crystal, case, functional, remark, shortest Mn-Cu distance [Å], shortest Mn-Al distance [Å], Bader charge of the Mn solute [e], "expansion normal to the boundary, relative to the clean one [Å]"
Mn substituting for Cu at the Σ5 (310)[001] symmetric tilt grain boundary in θ-CuAl2, 2.2 solute atoms per nm², r2SCAN, may include another fault beside the boundary; the solute's site lies off the boundary plane, 2.34, 2.41, -1.94, 0.03